1. α-cristobalite SiO2(101) with 4.9 single silanols per nm², F atom (bonded to Ti; accepting an H bond from O; one of 4 alike) of intact adsorbed TiF4, coverage 0.61 per nm²: r²SCAN on r²SCAN+rVV10 geometries Bader charge on F in the ground state -0.67 e, Bader charge on F in the core-hole state, including the charge of the hole 0.03 e, Bader electrons gained by the adsorbate upon core-hole creation (overestimates the charge transfer) 0.12, max–min spread in initial-state F 1s chemical shifts among like atoms 0.21 eV
2. hydroxylated α-Al2O3(0001), with 15.3 bridging OH per nm², F atom (bonded to Zr; accepting an H bond from O; one of 3 alike) of intact adsorbed ZrF4, coverage 0.73 per nm²: r²SCAN on r²SCAN+rVV10 geometries Bader charge on F in the ground state -0.74 e, Bader charge on F in the core-hole state, including the charge of the hole 0.01 e, Bader electrons gained by the adsorbate upon core-hole creation (overestimates the charge transfer) 0.15